When the reaction (Cp)* → CHCHCHCHCH* on Si-terminated NbSi2(10-12) is calculated with harmonic transition-state theory on RPBE//rev-vdW-DF2, the log10 of the forward rate constant in s⁻¹ at 200 °C is -3.2, the log10 of the forward rate constant in s⁻¹ at 300 °C is -0.4, the log10 of the forward rate constant in s⁻¹ at 400 °C is 1.5 and the log10 of the reverse rate constant in s⁻¹ at 300 °C is 0.6. When Mo(NH$_2$)(CO) on Mo/N-terminated β-Mo$_2$N(001) is calculated with rev-vdW-DF2, the d$_{min}$(Mo–N), adsorbate Mo to surface N is 2.03 Å, the shortest bond between an Mo atom of the adsorbate and an Mo atom of the surface is 2.32 Å, the d$_{min}$(C–Mo), adsorbate C to surface Mo is 2.28 Å, the d$_{min}$(O–Mo), adsorbate O to surface Mo is 2.24 Å, the d$_{min}$(N–Mo), adsorbate N to surface Mo is 2.22 Å and the length of the Mo–C bond in the adsorbed state is 2.03 Å. We ran rev-vdW-DF2//r2SCAN+rVV10 on the etch step (*O)3SiF + CH2F2(g) → (*O)2SiF2 + *OCH2F (CH2F2 breaking the Si-O back bond) on a-SiO$_2$ surface with OH coverage of 4.1 nm⁻² (1.45 nm² slab cell, reaction at the Si with starting bonds of 1.58 Å to F and 1.60, 1.61 and 1.63 Å to O, of which the 1.63 Å one is cleaved) (remark: r2SCAN+rVV10 missed its lab check on barriers; a lower path may exist; one patch of a glass that a learned potential made; one site of one small amorphous model; the reference surface relaxed to a lower form; the surface is metastable, as it has a lower form) and found that its E$_a$ (from the adsorbed state) is 2.39 eV, its barrier height relative to the separated reactants is 2.03 eV, its E$_a$ (reverse) is 3.32 eV and its ΔE‡_overall (maximum of E$_j$ − E$_i$ with state j after state i) is 2.39 eV. When F on O's site next to interstitial H in monoclinic HfO2 (P21/c) (on the O site with 3 Hf neighbours at a mean 2.08 Å, net spin 1 μB at charge +1 and 0 μB at charge 0, in a metastable form at charge +1) is calculated with HISS + one-dimensional multiphonon theory with HSE06 coupling (remark: one charge is never the lowest (negative U); one vibration describes it poorly; other routes probably dominate; depends on where the coupling is taken; such values missed their lab check badly, and real capture can be far faster), the direct multiphonon electron capture cross-section at room temperature, charge state +1 is 2.6e-16 cm². We ran LC-ωPBE-D3(BJ)/SMD//B3LYP-D4 with no outer waters on the aqueous conversion of [Sc(NO3)(H2O)5]²⁺ (pentagonal bipyramidal, singlet, ligand bound by 2 O) to [Sc(NO3)(H2O)7]²⁺ (square antiprismatic, singlet, ligand bound by 1 O) (balanced by liquid water; ligand, in any protonation state: nitrate) (remark: not checked against measurements) and found that its standard Gibbs free energy change at 25 °C is 41.5 kJ mol⁻¹. When the Al$_\text{Si}$-B$_\text{Si}$ complex in Si (charge -1, spin 1/2, about C3v symmetry, nucleus: Al with 1 B at 2.28 Å and 3 Si at 2.46 Å, part of the defect, 2.28 Å from the atom with the most spin) is calculated with PBEsol on HSE06 geometries (remark: probably depends on the cell's size), the ²⁷Al quadrupolar coupling constant is 0.64 MHz and the local spin population from Voronoi analysis is 0.059 electrons. When one He atom on free-standing monolayer 1H-MoS2 with one Mo vacancy (TS geometry for crossing the membrane) is calculated with r2SCAN+rVV10, the guest–midplane distance is 1.55 Å, the lateral distance from the defect center is 0.01 Å, the QTAIM charge of He is -0.04 e, the minimum He(guest)–S(sheet) distance is 2.24 Å, the aperture expansion (mean in-plane nearest-neighbor displacement away from the guest) is 0.32 Å and the maximum displacement d$_{max}$ of any atom in the sheet is 0.37 Å. We ran ωB97M-V//ωB97X-D3(BJ) on the gas-phase dissociative electron attachment e⁻ + Mo(NtBu)2Cl2 → Mo(NtBu)Cl2 + NtBu⁻ (remark: not checked against measurements; the double hybrid and the other functionals disagree) and found that its minimum energy thermochemically required for the reaction at 0 K is 3.90 eV. When the reaction H$_2$O$_2$ + GeH(GeH$_3$)$_3$ → H$_2$O + Ge(OH)(GeH$_3$)$_3$ in aqueous solution (in pure water, 1 M undissociated molecules, continuum solvation only) is calculated with PBE0-D3(BJ)/SMD//B3LYP-D4 (remark: checked against only a few measurements), the ΔG$_{rxn}$ at 25 °C is -343.7 kJ mol⁻¹. We ran CCSD(T)//ωB97X-D3(BJ) on e + NH$_2$Br → H + NHBr+ + 2e (dissociative ionization, gas phase) (remark: not checked against measurements; a ground state's spin is unsure) and found that its minimum energy thermochemically required for the reaction at 0 K is 14.16 eV. When bis(diethylamino)silane adsorbed on a full inhibitor layer of butanethiol (bound by BuSH → C4H9S* + ½ H2; 5.9 per nm²) on clean Mo(110) surface (supercell area of 1.54 nm²) is calculated with transition-state theory on optB88-vdW//r2SCAN+rVV10 (remark: not checked against measurements; with estimated vibrations), the log10 of the rate coefficient for molecular desorption in s⁻¹ at 150 °C is 11.7. We ran rev-vdW-DF2 on C on Se's site in free-standing monolayer 1T-HfSe2 (remark: a shallow level, mostly set by the cell's size; depends on the cell's size; one charge is never the lowest in HSE06 (negative U); such values missed their lab check) and found that its (-1/-2) defect level above the top of the valence band is 0.49 eV, its (-1/-2) defect level below the bottom of the conduction band is 0.08 eV and its vacuum-referenced (-1/-2) charge transition level is -5.21 eV. When an O atom (bonded to 2 In and 2 Zn; 3.77 Å from the defect) at interstitial H (charge -1; as H on metal; nearest metals Zn at 1.7 Å, In at 2.0 Å, In at 3.0 Å, Zn at 3.1 Å and In at 3.5 Å) in amorphous In-Ga-Zn oxide (In:Ga:Zn = 5:1:3) is calculated with r2SCAN (remark: not checked against measurements; a learned potential made the glass; usually not the lowest form at this charge; without the cell's charged background, about 0.2 eV higher per unit of positive charge; with the core hole its sign may differ), the initial-state O 1s core-level shift (CLS) from the mean O binding energy in the defect-free film is -0.31 eV and the initial-state oxygen 1s core-electron binding energy minus that of the same atom without the defect is -0.13 eV. We ran transition-state theory on rev-vdW-DF2//r2SCAN+rVV10 on the reaction HfCp(NMe2)3 → Hf(C5H5)(NMe2)2* + NMe2* (HfCp(NMe2)3 = (cyclopentadienyl)tris(dimethylamido)hafnium) on a-TiO$_2$ with a surface OH coverage of 4.1 per nm² (1.46 nm² periodic slab, gas held at 10 Pa) (remark: this method missed its lab check on sticking probabilities; a higher saddle may lie on the way; one patch of a glass that a learned potential made; the adsorbed molecule has a nearly broken bond; the product can fall back, so it assumes a further step that takes 1 s; with estimated vibrations) and found that its log10 of the net turnover frequency in s⁻¹ at 150 °C, neglecting competing reactions is 0.5, its log10 of the net turnover frequency in s⁻¹ at 250 °C, neglecting competing reactions is -3.1, its log10 of the net turnover frequency in s⁻¹ at 350 °C, neglecting competing reactions is -5.5 and its log10 of the net turnover frequency in s⁻¹ at 450 °C, neglecting competing reactions is -7.2. We ran RPBE//r2SCAN+rVV10 on the reaction N-SiH2I* + NH3 → N-SiH2(NH2)* + HI (co-reactant's ligand exchange; following N-H* + SiH2I2 → N-SiH2I* + HI; the grafted Si is bonded to one NH of the surface) on β-Si$_3$N$_4$(0001) surface with 6.0 NH$_2$/nm² and 6.0 NH/nm² (surface supercell of 1.50 nm²) (remark: not checked against measurements) and found that its adsorption energy before reaction (negative if bound) is 0.00 eV, its net reaction energy including product desorption, from separated reactants to separated products is 0.50 eV, its reaction energy from separated reactants to adsorbed products, before desorption is 0.11 eV and its desorption energy E$_{des}$ (gaseous product) is 0.39 eV. When a C atom (in C14H16Ru; bonded to H, 2 C and Ru; one of 5 alike) of reacted Ru(EtCp)2 (split into C14H16Ru (on Ru) and 2 × H (on Ru)) on clean Ru(0001) surface (θ = 0.99 nm⁻²) is calculated with RPBE ΔSCF on r2SCAN+rVV10 geometries (remark: not checked against measurements; other products may be lower), the C 1s XPS chemical shift vs. C bonded to H, 2 C and Ru in the free Ru(EtCp)2 molecule (non-hydrogen neighbours at 1.43, 1.43 and 2.18 Å), after addition of the work function of the adsorbate-free surface is -0.50 eV. We ran optB88-vdW//rev-vdW-DF2 on the reaction CH2C(O)O* → CH2* + CO2* on Ni(111) (remark: the same calculation in rev-vdW-DF2 missed its lab check) and found that its activation barrier relative to the adsorbed reactant is 0.72 eV. When an In atom (neighbours O at 2.06, 2.06, 2.09, 2.18 and 2.23 Å; nearest metal Zn at 2.89 Å; 3.54 Å from the defect) at an O vacancy holding one H (charge 0; as H on metal; the missing O was bonded to 1 In and 2 Ga; nearest metals Ga at 1.6 Å, In at 2.1 Å, Ga at 2.4 Å, In at 3.5 Å and Zn at 3.5 Å) in low-density non-crystalline InGaZnO$_4$ (mass density 5.53 g/cm³) is calculated with r2SCAN (remark: not checked against measurements; a learned potential made the glass; this method's Ga and In couplings were 30 to 70% too small in two measured radicals; the isotropic part lacks core polarization; this form is never the stable one in HSE06), the ¹¹⁵In hyperfine tensor average (A$_{xx}$ + A$_{yy}$ + A$_{zz}$)/3 is 37.4 MHz, the ¹¹⁵In hyperfine coupling tensor principal component (smallest in magnitude) is 31.3 MHz, the ¹¹⁵In A-tensor principal value (middle by absolute value) is 31.9 MHz and the ¹¹⁵In hyperfine coupling tensor principal component (largest in magnitude) is 49.0 MHz. When MoCl5 adsorbed on a full inhibitor layer of acetylacetone (enol) (bound by Hacac → C5H7O2* + ½ H2; 2.4 per nm²) on clean Pt(111) surface (supercell area of 1.67 nm²) is calculated with transition-state theory on r2SCAN+rVV10 (remark: not checked against measurements; with estimated vibrations), the Arrhenius activation energy E$_a$,des for desorption of the intact molecule, T = 400 °C is 1.10 eV, the log10 of the prefactor of molecular desorption in s⁻¹ at 400 °C is 18.2, the log10 of the rate coefficient for molecular desorption in s⁻¹ at 250 °C is 7.6, the log10 of the rate coefficient for molecular desorption in s⁻¹ at 400 °C is 10.0 and the log10 of the rate coefficient for molecular desorption in s⁻¹ at 550 °C is 11.4. We ran r2SCAN+rVV10 on a parallel bilayer of H-MoTe2 midway between AbA BcB and AbA CaC stacking (at -4% biaxial strain, sites lettered from the bottom, anions in capitals) (remark: not checked against measurements) and found that its ΔE relative to AbA BcB stacking is 14.79 meV per unit cell and its d$_{int}$ (distance between the layers' facing atomic planes) is 3.777 Å. We ran PBEsol ΔSCF on r2SCAN+rVV10 geometries on a surface O atom (bonded to H and Zr; accepting an H bond from O; 0.3 Å above the adsorbate-free surface's top heavy atom) beside intact adsorbed SiMe2(NMe2)2 on hydroxylated monoclinic ZrO$_2$(-111) surface (4.5 bridging OH/nm²) (θ = 0.75 nm⁻²) (remark: its lab check passed, but had no case like this; a bond of the surface opens) and found that its O 1s core-electron binding energy (CEBE) from the adsorbate-free substrate's vacuum level on a scale anchored to one measured line is 535.46 eV and its ΔBE(O 1s) vs. the substrate peak is 0.63 eV. When the reaction Rh(acac)(CO)2* → Rh(acac)(CO)* + CO* on Rh(111) precovered with 6.4 CH3 per nm² (1.57 nm² cell, acac: acetylacetonate) is calculated with harmonic transition-state theory on optB88-vdW//rev-vdW-DF2 (remark: the same calculation in rev-vdW-DF2 missed its lab check on clean surfaces' barriers; may be too fast, as any rise to the separated fragments isn't counted), the log10 of the forward rate constant in s⁻¹ at 200 °C is 11.3, the log10 of the forward rate constant in s⁻¹ at 300 °C is 11.6, the log10 of the forward rate constant in s⁻¹ at 400 °C is 11.7 and the base-10 logarithm of the reaction probability per incident gas molecule at 300 °C, if not blocked by the layer is 0.0. We ran PBE0-D3(BJ)/SMD//B3LYP-D4 on the aqueous cleavage of the Si-N bond of Si(NH2)2(OH)-NHSiH3 (a cluster model of silicon nitride) by NH3 (3 further explicit waters, etchant at 1 mol/L, associative path) (remark: this method missed its lab check; in ωB97M-V/SMD it lies below a neighboring minimum, so is no barrier from that side) and found that its ΔG(TS3, H transfer) vs. separated reactants at 25 °C is 77.6 kJ mol⁻¹. When Ag single atom on pristine 1T-phase HfSe$_2$ monolayer, free-standing is calculated with RPBE on r2SCAN+rVV10 geometries (remark: not checked against measurements; may not be converged), the out-of-plane migration barrier through the layer from the landing site is 2.41 eV. When the point defect Ta$_\text{Mo}$ in 2H-MoS$_2$ (2H polytype, at the measured lattice, charge -1, atom: S with 2 Mo at 2.41 Å and 1 Ta at 2.44 Å, 2.4 Å from the defect) is calculated with HSE06 ΔSCF on r2SCAN geometries (remark: such values missed their lab check, which had only other elements), the S 2p core-level binding energy shift from the defect-free crystal is -0.65 eV. When electron-impact ion-pair formation from gas-phase HfCl$_2$(OH) yielding HfCl$_2$⁺ and OH⁻ is calculated with B2GP-PLYP-D3(BJ)//ωB97X-D3(BJ) (remark: not checked against measurements), the minimum energy thermochemically required for the reaction at 0 K is 11.45 eV. When Ru diffusion via vacancies in MoC (P-6m2, hexagonal) (replacing carbon, with a carbon-site vacancy as its partner) is calculated with r2SCAN, the Bader charge on Ru at the saddle point is -0.68 e, the local magnetic moment on Ru in the transition state is 0.02 μ_B, the V$_{rel}$ (saddle point) is 15.5 Å³, the d$_{min}$(Ru-C) at the TS is 2.17 Å and the d$_{min}$(Ru-Mo) at the TS is 2.28 Å. When the pre-reactive complex for the protonolysis reaction TaCl$_5$ + N$_2$H$_4$ → Ta(NH$_2$NH)Cl$_4$ + HCl in the gas phase (in the singlet electronic state) is calculated with ωB97M-V//ωB97X-D3(BJ) (remark: not checked against measurements), the relative enthalpy at 298 K (vs. separated reactants) is -126.5 kJ mol⁻¹. We ran r2SCAN on Rh on Al's site in alpha-Al2O3 (R-3c) (net spin 1 μB at charge -1 and 2 μB at charge -2) (remark: such values missed their lab check) and found that its relaxation energy in charge state -1, from the equilibrium geometry of charge state -2 is 1.52 eV, its Huang–Rhys factor for lattice relaxation after the charge-state change -2 → -1, evaluated in charge state -1 is 25, its accepting-mode phonon energy ħΩ for charge state -1, along the -1/-2 configuration coordinate is 54 meV, its relaxation energy in charge state -2, from the equilibrium geometry of charge state -1 is 1.59 eV, its Huang–Rhys factor for lattice relaxation after the charge-state change -1 → -2, evaluated in charge state -2 is 28 and its accepting-mode phonon energy ħΩ for charge state -2, along the -1/-2 configuration coordinate is 50 meV. When the gas-phase reaction MoCl5 + cyclo[OSiH2OSiH2] → Mo(OSiH2OSiH2Cl)Cl4 (second reactant: a molecular model of a siloxane ring of two Si; surface modeled: silica) is calculated with r2SCAN-D4//ωB97X-D3(BJ) (remark: not checked against measurements), the enthalpy change of the reaction at 298 K is -152.4 kJ mol⁻¹. We ran r2SCAN on a Ga atom (bonded to 5 O; 2.57 Å from the defect) at interstitial H (charge +1; as a hydroxyl; nearest metals Ga at 2.2 Å, Ga at 2.3 Å, Ga at 2.6 Å, Ga at 2.9 Å and Ga at 2.9 Å) in amorphous Ga$_2$O$_3$ (a-Ga$_2$O$_3$) (remark: not checked against measurements; a learned potential made the glass; includes a lasting rearrangement of the glass; without the cell's charged background, about 0.2 eV higher per unit of positive charge; with the core hole its sign may differ) and found that its initial-state Ga 1s core-level shift (CLS) from the mean Ga binding energy in the defect-free film is 0.21 eV and its initial-state gallium 1s core-electron binding energy minus that of the same atom without the defect is -0.01 eV. When the dissociation of adsorbed SiH$_3$ into adsorbed SiH$_2$ and H on Mo/Si-terminated tetragonal MoSi$_2$(110) is calculated with optB88-vdW//rev-vdW-DF2 (remark: not checked against measurements), the reaction energy with each species adsorbed separately is -0.21 eV.